DFT results

low-cristobalite SiO2(101) (single-silanol coverage: 4.9 nm⁻²), band of the symmetric C-H stretch of CH3 bonded to Si (3 modes per cell) at the reacting site before the step O-SiMe3* + ZnEt2 → O-ZnEt* + SiMe3Et (earlier: SiMe3(NMe2) binds at O-H and loses NMe2 as HNMe2), 1.6 nm² cell; GGA-PBEsol (remark: such values missed their lab check in r2SCAN+rVV10); intensity-weighted band centre (harmonic) 2945 1/cm